First-principles data

Calculations on conduction electrons in Mo4O15Y2 (P2_1/c) with HSE06 + SOC yield a peak relaxation-time-normalized power factor at 600 K of 3.4 ×10¹⁰ W/(m K² s) and a peak relaxation-time-normalized power factor at 900 K of 3.3 ×10¹⁰ W/(m K² s).

Calculations on holes in As2Te2Se (R-3m) with HSE06 + SOC yield a peak relaxation-time-normalized power factor at 900 K of 110 ×10¹⁰ W/(m K² s).